DFT results

- aluminum nitride (AlN) (P63mc), ordered alloy with oxygen at a site fraction x = 1/8 on the nitrogen sublattice, wurtzite structure, neutral Al8N7O cell of symmetry Cm, in shear on (10-10) along [-12-10], other stresses relaxed: RPBE (remark: may be of another magnetic state; the cell distorts with no load, and only one orientation of that was followed) Cauchy shear stress at 1.4% shear strain 1.49 GPa, Cauchy shear stress at 3.5% shear strain 3.70 GPa, Cauchy shear stress at 5.2% shear strain 5.48 GPa, Cauchy shear stress at 6.1% shear strain 6.29 GPa
- tantalum mononitride (TaN) (P-62m), ε-phase structure, in shear on (01-10) along [0001], other stresses relaxed: RPBE Cauchy shear stress at 1.4% shear strain 2.51 GPa, Cauchy shear stress at 3.5% shear strain 6.23 GPa, Cauchy shear stress at 7% shear strain 12.1 GPa, Cauchy shear stress at 10.5% shear strain 17.4 GPa, Cauchy shear stress at 14% shear strain 21.8 GPa, Cauchy shear stress at 17.5% shear strain 25.1 GPa
- SnCu3 (Pmmn), D0a structure, axes b < c < a, in shear on (010) along [001], other stresses relaxed: DFT (PBEsol) Cauchy shear stress at 13.1% shear strain 4.74 GPa, Cauchy shear stress at 14% shear strain 4.50 GPa
- stannic oxide (SnO2) (P42/mnm), rutile-type structure, in shear on (110) along [001], other stresses relaxed: DFT (PBEsol) Cauchy shear stress at 21% shear strain 16.4 GPa, Cauchy shear stress at 24.5% shear strain 17.9 GPa, Cauchy shear stress at 28% shear strain 18.6 GPa, Cauchy shear stress at 31.5% shear strain 18.1 GPa